Ru3YSi7 (R-3c) by r2SCAN meta-GGA → R at λ = 450 nm 47 %, R at λ = 550 nm 44 %, R at λ = 633 nm 42 %, R at λ = 650 nm 40 %
Ba2(HF)3(AsF6)(BF4)2F (P63/mmc) by HSE06 hybrid DFT → calculated band gap Eg 8.27 eV
Zn3Au4Hf (P4/mmm) by r2SCAN meta-GGA (remark: metallic, and in good metals electrons carry most of the heat) → bulk modulus divided by modulus of rigidity 5.33, longitudinal wave velocity 3.43 km s⁻¹, shear wave velocity 1.33 km s⁻¹, Debye velocity 1.51 km s⁻¹, Debye characteristic temperature 175 K, minimum lattice thermal conductivity 0.52 W/mK
Cr2CaBaO8 (P-3m1) by r2SCAN meta-GGA → elastic stiffness C11 85.1 GPa, elastic stiffness C12 45.1 GPa, elastic stiffness C13 39.1 GPa, elastic stiffness C33 79.9 GPa, elastic stiffness C44 21.7 GPa, elastic stiffness C14 12.0 GPa
Cu2Ta4N (Fd-3m) by r2SCAN meta-GGA → volume-specific absorption cross-section σ_abs/V of a small sphere in H₂O (400–700 nm) 13 μm²/μm³, volume-specific absorption cross-section σ_abs/V of a small sphere in H₂O (700–1350 nm) 3.8 μm²/μm³
Ti3C2 MXene (P6_3/mmc) by r2SCAN meta-GGA → average QTAIM atomic volume of Ti 11.7 Å³, average QTAIM atomic volume of C 13.3 Å³
SnGaIn5 (Imma) by r2SCAN meta-GGA → interband imaginary permittivity ε″ at 0.5 eV 303, interband imaginary permittivity ε″ at 0.75 eV 146, interband imaginary permittivity ε″ at 1 eV 80, interband imaginary permittivity ε″ at 1.25 eV 52, interband imaginary permittivity ε″ at 1.5 eV 34, interband imaginary permittivity ε″ at 2 eV 17
Au2Mg2La3Si4 (Immm) by r2SCAN meta-GGA → heat of formation -0.77 eV atom⁻¹
MoW5 (Cmmm) by r2SCAN meta-GGA → number of 5d electrons per tungsten atom in filled states 4.9, band center ε_5d − EF of occupied W states -3.23 eV, number of 4d electrons per molybdenum atom in filled states 5.2, band center ε_4d − EF of occupied Mo states -3.13 eV
PaS3O12 (P6_3/m) by HSE06 hybrid DFT → max abs(m) in O atomic spheres 0.12 Bohr magnetons
Sn2PdSrSi (I4mm) by r2SCAN meta-GGA → heat of formation -0.55 eV atom⁻¹
PdNiF6 (Fm-3m) by HSE06 hybrid DFT → calculated band gap Eg 2.90 eV